Calculated properties

When a Ga atom (bonded to 6 O; 3.43 Å from the defect) at interstitial H (charge -1; as H on metal; nearest metals In at 1.8 Å, Ga at 2.1 Å, In at 2.3 Å, Ga at 3.3 Å and In at 3.4 Å) in a-InGaO (In:Ga = 1:1) is calculated with r²SCAN (remark: such values missed their lab check; a learned potential made the glass; usually not the lowest form at this charge), the quadrupole coupling C_Q of ⁷¹Ga is 18.2 MHz and the field-gradient asymmetry η is 0.24.